a-Si$_3$N$_4$ with 4.3 NH$_2$/nm² and 4.3 NH/nm², reaction Mo(C6H6)2 → Mo(C6H6)* + C6H6, 1.16 nm² cell; r²SCAN+rVV10 (remark: its edge-sharing tetrahedra may be unusually reactive; one patch of a glass that a learned potential made; the slab has a lower form); d_Mo-N (new bond, product state) 2.41 Å